Computed values

Si$_{0.5}$Ge$_{0.5}$(100)-(2×1) with one H on each dimer atom, then O added at 3.3 per nm², recoil ejection of SiO from the surface, whole-group outward normal kick of SiO (shared ligands counted), surface bonds 3 Si-Ge + 1 O-Si, Si depth 3.54 Å below the highest atom, 1.22 nm² cell at 0 K | DFT (r2SCAN) (remark: Bader's method divides the host's own bonds unreliably) | net atomic charge from Bader analysis of the Si atom about to be kicked: 1.21 e | pre-recoil average Bader net charge of the germanium atoms bonded to it: -0.19 e | pre-recoil average Bader net charge of the silicon atoms bonded to it: 2.39 e